DFT results

crystal  space group  case  functional  theoretical band gap [eV]
TiNi2Cu  Pmmn  (100) surface, 4.2 Å film  HSE12s  0.0
GdZnPO  R-3m  (11-20) surface, 7.8 Å film  hybrid DFT (HSE06)  2.1
Co2AuCuSn4  P-3m1  -  hybrid DFT (HSE06)  0.0
Ba4PdCuZn2  P-6m2  -  vdW-DF3-opt1  0.0